Calculated properties

crystal  symmetry  functional  bulk modulus [GPa]
MgCu4P2  No. 136  PET-OMAD-S (machine-learned potential)  117
Al4PN2Sb  No. 115  HSE  115
In6P3NSb2  No. 156  PET-OMat-S (machine-learned potential)  49
SrSc2Te4  No. 10  GGA-PBEsol  35
quaternary Heusler TiFeCoAl  -  PET-OMAD-S (machine-learned potential)  191
Ca2La2O2S3  C2/m  MACE-MPA-0 (machine-learned potential)  57
Sc4Ti4Si3Ge  I4mm  PET-OMat-S (machine-learned potential)  96
Sc3In3HfSe8  No. 166  GGA-PBEsol  40
V2TaNbC4  No. 25  GGA-PBEsol  321
In4NPAs2  No. 156  GGA-PBEsol  66
Mg3STe2  No. 44  GGA-PBEsol  42
InAl2P3  I-4m2  PET-OMAD-S (machine-learned potential)  77
In2Ga4PSb5  No. 156  SevenNet-l3i5+D3(BJ) (machine-learned potential)  42
Ta2ZrMoP4  No. 156  GGA-PBEsol  196
Zr4Ag3In  No. 123  SevenNet-0 (machine-learned potential)  106
ScCd2BiO6  No. 146  GGA-PBEsol  147
LiScO2 (lithium scandate)  No. 122  GGA-PBEsol  74
ZrNiCuAl  F-43m  GGA-PBEsol  154
L12 Ni3Pd  -  SevenNet-0 (machine-learned potential)  181
K2CdZnP2  P-6m2  PET-OMat-S (machine-learned potential)  32
Ta4GaSi  I422  MACE-MPA-0 (machine-learned potential)  219
TaRhZn2  No. 99  GGA-PBEsol  159
TiWIr6  No. 123  PET-OMat-S (machine-learned potential)  324
TaPt  No. 51  r²SCAN  265
AlSc3O6  No. 146  GGA-PBEsol  193
Pt2CdGa  No. 123  PET-OMAD-S (machine-learned potential)  162
MgCu2SiS2Se2  No. 42  GGA-PBEsol  75
Y2Pt2Cu  No. 71  PET-OMat-S (machine-learned potential)  109
Li3NbV2Co3Al3  No. 44  GGA-PBEsol  152
ZrTa  No. 129  EAM (force field)  150
ScInNb2O8  P2  GGA-PBEsol  173
Li2SiF6 (lithium hexafluorosilicate)  No. 162  GGA-PBEsol  65